Within SevenNet-0 (machine-learned potential), Sc3In2N5 (#139) (uniaxial [001] strain of +1.5%) is found to have a V/N of 12 Å^3/atom.